Calculated properties

When wz-Al0.67Sc0.33N with a cation-site La concentration of 4.17% (stress-free, one Al30Sc16La2N48 SQS, most favourable unconstrained ferroelectric reversal path identified in a cell of 48 f.u.) is calculated with GGA-PBEsol (remark: not checked against measurements), the switching barrier is 60.4 meV per formula unit. We ran LDA on polar orthorhombic (Pca21) Hf0.5Zr0.5O2 with Ca on 6.25% of the cation sites and compensating vacancies on 3.12% of the O sites (stress-free, one quasi-random Hf15Zr15Ca2O62 cell, lowest unconstrained path found for polarization reversal in 32 formula units) (remark: not checked against measurements) and found that its switching barrier is 27.0 meV per formula unit. We ran LDA on wurtzite AlN with Ca on 25% of the cation sites and Si on 25% of the cation sites (stress-free, one quasi-random Al24Ca12Si12N48 cell, uniform polarization reversal through the layered hexagonal structure) (remark: not checked against measurements) and found that its switching barrier is 270.5 meV per formula unit, its energy of the reversed state relative to the start, with the dopants left in place is 6.4 meV per formula unit and its spontaneous polarization (half the charge switched along c) is 121.4 μC/cm². When Y/F co-substituted polar orthorhombic Hf0.5Zr0.5O2, Y at 6.25% of the cation sublattice and F at 3.12% of the anion sublattice (zero stress, single Hf15Zr15Y2O62F2 SQS, homogeneous polarization switching via Pbcm, O ions crossing the cation planes) is calculated with r²SCAN (remark: not checked against measurements), the switching barrier is 153.0 meV per formula unit, the energy of the reversed state relative to the start, with the dopants left in place is 0.9 meV per formula unit and the spontaneous polarization (half the charge switched along c) is 66.4 μC/cm². When wz-GaN with a cation-site Y concentration of 33.3% (Ga32Y16N48 SQS (one configuration), (0001) film strained biaxially by -2%, homogeneous +P to -P or reverse switching through the layered hexagonal structure) is calculated with HSE06 on r2SCAN+rVV10 geometries (remark: not checked against measurements), the switching barrier is 395.0 meV per formula unit. We ran r²SCAN on polar orthorhombic (Pca21) ZrO2 with Al on 6.25% of the cation sites and compensating vacancies on 1.56% of the O sites ((111) film at -1% biaxial strain, one quasi-random Zr30Al2O63 cell, uniform polarization reversal with oxygen crossing the cation planes, through Pbcm) (remark: not checked against measurements; the polar phase is strongly distorted) and found that its switching barrier is 134.4 meV per formula unit, its energy of the reversed state relative to the start, with the dopants left in place is 14.6 meV per formula unit and its spontaneous polarization (half the charge switched along c) is 75.5 μC/cm². We ran r²SCAN on polar orthorhombic ZrO2 (No. 29) with Y on 6.25% of cation sites, filling adjacent cation planes perpendicular to the b axis one after another, and compensating vacancies on 1.56% of O sites (Zr30Y2O63 cell at zero stress, coherent polarization reversal via the tetragonal structure) (remark: not checked against measurements) and found that its switching barrier is 25.2 meV per formula unit and its energy of the reversed state relative to the start, with the dopants left in place is 5.1 meV per formula unit. When wurtzite AlN with B on 8.33% of the cation sites ((0001) film at 0% biaxial strain, one quasi-random Al44B4N48 cell, uniform polarization reversal through the layered hexagonal structure) is calculated with r²SCAN (remark: not checked against measurements), the switching barrier is 400.1 meV per formula unit and the energy of the reversed state relative to the start, with the dopants left in place is 0.0 meV per formula unit. When polar Pca2₁ Hf0.5Zr0.5O2 with cation-site fractions of 12.5% La and 12.5% Ta (fully relaxed, one Hf12Zr12La4Ta4O64 SQS, uniform switching through the tetragonal P4_2/nmc structure) is calculated with LDA (remark: not checked against measurements; the polar phase is strongly distorted), the switching barrier is 19.2 meV per formula unit, the energy of the reversed state relative to the start, with the dopants left in place is -10.6 meV per formula unit and the spontaneous polarization (half the charge switched along c) is 46.7 μC/cm². When polar Pca2₁ ZrO2 containing Sr on 3.12% of cation sites together with compensating O-site vacancies on 1.56% of O sites (film orientation (001), biaxial strain +1%, one Zr31SrO63 SQS, switching path: uniform, via Pbcm, oxygen through the cation planes) is calculated with r²SCAN (remark: not checked against measurements), the switching barrier is 147.0 meV per formula unit, the energy of the reversed state relative to the start, with the dopants left in place is 0.0 meV per formula unit and the spontaneous polarization (half the charge switched along c) is 67.6 μC/cm². When polar orthorhombic (Pca21) HfO2 with Y on 6.25% of the cation sites and Ta on 6.25% of the cation sites (stress-free, one quasi-random Hf28Y2Ta2O64 cell, uniform polarization reversal through the tetragonal structure) is calculated with r²SCAN (remark: not checked against measurements), the switching barrier is 68.0 meV per formula unit, the energy of the reversed state relative to the start, with the dopants left in place is -3.5 meV per formula unit and the spontaneous polarization (half the charge switched along c) is 51.4 μC/cm². We ran LDA on Pca2_1 Hf0.5Zr0.5O2:Nb with 12.5% Nb and 3.12% charge-compensating vacancies, both on the cation sublattice (stress-free, one Zr14Hf13Nb4O64 SQS, most favourable unconstrained ferroelectric reversal path identified in a cell of 32 f.u.) (remark: not checked against measurements) and found that its switching barrier is 41.0 meV per formula unit. We ran GGA-PBEsol on the polar Pca2₁ phase of Hf0.5Zr0.5O2 with 6.25 cat.% Ti (film orientation (001), biaxial strain -3%, one Hf15Zr15Ti2O64 SQS, switching path: uniform, via Pbcm, oxygen through the cation planes) (remark: not checked against measurements) and found that its switching barrier is 96.1 meV per formula unit, its energy of the reversed state relative to the start, with the dopants left in place is 0.4 meV per formula unit and its spontaneous polarization (half the charge switched along c) is 64.5 μC/cm². When polar orthorhombic (Pca21) ZrO2 with Gd on 6.25% of the cation sites, Ge on 3.12% of the cation sites and compensating vacancies on 1.56% of the O sites (stress-free, one quasi-random Zr29Gd2GeO63 cell, lowest unconstrained path found for polarization reversal in 32 formula units) is calculated with r2SCAN+rVV10 (remark: not checked against measurements; its saddle is one of uniform reversal), the switching barrier is 25.8 meV per formula unit. We ran r2SCAN+rVV10 on wz-GaN with a cation-site Gd concentration of 8.33% ((0001) film under +1% biaxial strain, one quasirandom Ga44Gd4N48 supercell, lowest of the unconstrained polarization-reversal paths found, 48 f.u. reversed) (remark: not checked against measurements) and found that its switching barrier is 95.2 meV per formula unit. When polar orthorhombic (Pca21) ZrO2 with Ce on 6.25% of the cation sites ((001) film at 0% biaxial strain, one quasi-random Zr30Ce2O64 cell, uniform polarization reversal with oxygen crossing the cation planes, through Pbcm) is calculated with r2SCAN+rVV10 (remark: not checked against measurements), the switching barrier is 132.0 meV per formula unit, the energy of the reversed state relative to the start, with the dopants left in place is -0.1 meV per formula unit and the spontaneous polarization (half the charge switched along c) is 68.3 μC/cm². We ran HSE06 on r2SCAN+rVV10 geometries on the polar Pca2₁ phase of Hf0.5Zr0.5O2 with 6.25 cat.% Ge (film orientation (001), biaxial strain 0%, one Hf15Zr15Ge2O64 SQS, switching path: uniform, via Pbcm, oxygen through the cation planes) (remark: not checked against measurements) and found that its switching barrier is 203.3 meV per formula unit. We ran r²SCAN on Ge-doped polar orthorhombic (Pca2_1) Hf0.5Zr0.5O2 with Ge on 3.12% of the cation sites and uncompensated vacancies on 1.56% of the O sites (stress-free boundary conditions, one quasirandom Zr16Hf15GeO63 simulation cell, whole-cell polarization switching that swaps polar and spacer layers) (remark: not checked against measurements; another path to the same state is lower) and found that its switching barrier is 73.0 meV per formula unit. We ran GGA-PBEsol on wz-GaN with a cation-site B concentration of 4.17% (Ga46B2N48 SQS (one configuration), (0001) film strained biaxially by +1%, homogeneous +P to -P or reverse switching through the layered hexagonal structure) (remark: not checked against measurements) and found that its switching barrier is 476.7 meV per formula unit and its energy of the reversed state relative to the start, with the dopants left in place is 0.0 meV per formula unit. We ran HSE06 on r2SCAN+rVV10 geometries on magnesium- and tantalum-codoped wurtzite AlN, with 16.7% and 8.33% of cation sites occupied, respectively ((0001) film under -3% biaxial strain, one quasirandom Al36Mg8Ta4N48 supercell, lowest of the unconstrained polarization-reversal paths found, 48 f.u. reversed) (remark: not checked against measurements) and found that its switching barrier is 88.4 meV per formula unit. When polar orthorhombic (Pca21) HfO2 ((101) film at +2% biaxial strain, uniform polarization reversal with oxygen crossing the cation planes, through Pbcm) is calculated with GGA-PBEsol (remark: not checked against measurements), the switching barrier is 199.2 meV per formula unit and the spontaneous polarization (half the charge switched along c) is 70.4 μC/cm². We ran GGA-PBEsol on wurtzite AlN with Mg on 2.08% of the cation sites and O on 2.08% of the anion sites (stress-free, one quasi-random Al47MgN47O cell, uniform polarization reversal through the layered hexagonal structure) (remark: not checked against measurements) and found that its switching barrier is 183.2 meV per formula unit and its energy of the reversed state relative to the start, with the dopants left in place is 0.0 meV per formula unit. We ran LDA on polar Pca2₁ ZrO2 containing Mg on 3.12% of cation sites together with compensating O-site vacancies on 1.56% of O sites (ε = +1% (biaxial), (111) film, Zr31MgO63 SQS supercell, uniform P reversal, spacer and polar layers trading places) (remark: not checked against measurements) and found that its switching barrier is 36.7 meV per formula unit, its energy of the reversed state relative to the start, with the dopants left in place is 18.4 meV per formula unit and its spontaneous polarization (half the charge switched along c) is 49.9 μC/cm². When Y:HfO2 (polar Pca2_1, 12.5% cation substitution, adjacent cation planes ⊥ a filled in sequence, compensating vacancies on 3.12% of O sites) (homogeneous switching via polar/spacer layer exchange, stress-free Hf28Y4O62 cell) is calculated with GGA-PBEsol (remark: not checked against measurements), the switching barrier is 60.0 meV per formula unit, the energy of the reversed state relative to the start, with the dopants left in place is 38.5 meV per formula unit and the spontaneous polarization (half the charge switched along c) is 44.7 μC/cm². We ran LDA on polar Pca2₁ ZrO2 with cation-site fractions of 6.25% Y and 6.25% Ta (fully relaxed, one Zr28Y2Ta2O64 SQS, uniform switching through the tetragonal P4_2/nmc structure) (remark: not checked against measurements) and found that its switching barrier is 32.7 meV per formula unit, its energy of the reversed state relative to the start, with the dopants left in place is -3.4 meV per formula unit and its spontaneous polarization (half the charge switched along c) is 55.8 μC/cm². When wz-Al0.67Sc0.33N with a cation-site La concentration of 12.5% (zero stress, single Al26Sc16La6N48 SQS, homogeneous polarization switching via the nonpolar h-BN-like phase) is calculated with r²SCAN (remark: not checked against measurements), the switching barrier is 144.3 meV per formula unit, the energy of the reversed state relative to the start, with the dopants left in place is 21.2 meV per formula unit and the spontaneous polarization (half the charge switched along c) is 101.1 μC/cm². We ran HSE06 on r2SCAN+rVV10 geometries on wz-AlN with a cation-site Lu concentration of 8.33% (zero stress, single Al44Lu4N48 SQS, homogeneous polarization switching via the nonpolar h-BN-like phase) (remark: not checked against measurements) and found that its switching barrier is 203.7 meV per formula unit. We ran GGA-PBEsol on polar orthorhombic (Pca21) HfO2 with Ce on 6.25% of the cation sites, with the dopants filling adjacent cation planes in turn, normal to the polar phase's c axis (stress-free, Hf30Ce2O64 cell, uniform polarization reversal with the polar and spacer layers swapping roles) (remark: not checked against measurements; another path to the same state is lower) and found that its switching barrier is 80.9 meV per formula unit. When polar orthorhombic (Pca21) Hf0.5Zr0.5O2 with S on 3.12% of the anion sites (zero stress, single Hf16Zr16O62S2 SQS, homogeneous polarization switching via Pbcm, O ions crossing the cation planes) is calculated with LDA (remark: not checked against measurements), the switching barrier is 105.7 meV per formula unit, the energy of the reversed state relative to the start, with the dopants left in place is 1.4 meV per formula unit and the spontaneous polarization (half the charge switched along c) is 59.3 μC/cm². When wz-Al0.67Sc0.33N with a cation-site Y concentration of 8.33% ((0001) film under -1% biaxial strain, one quasirandom Al28Sc16Y4N48 supercell, lowest of the unconstrained polarization-reversal paths found, 48 f.u. reversed) is calculated with r²SCAN (remark: not checked against measurements), the switching barrier is 66.7 meV per formula unit. When wurtzite AlN with Sc on 41.7% of the cation sites ((0001) film at +1% biaxial strain, one quasi-random Al28Sc20N48 cell, lowest unconstrained path found for polarization reversal in 48 formula units) is calculated with LDA (remark: not checked against measurements), the switching barrier is 32.6 meV per formula unit. We ran r²SCAN on orthorhombic Pca2_1 HfO2 with Y and Sc on 6.25% and 6.25% of the cation sites and compensating V_O on 3.12% of the O sites (stress-free, one Hf28Y2Sc2O62 SQS, most favourable unconstrained ferroelectric reversal path identified in a cell of 32 f.u.) (remark: not checked against measurements) and found that its switching barrier is 36.5 meV per formula unit.